crystal & space group & theory & calculated minimum direct band gap [eV] \\
\hline
KMnF3 & Imma & hybrid DFT (HSE06) & 5.31 \\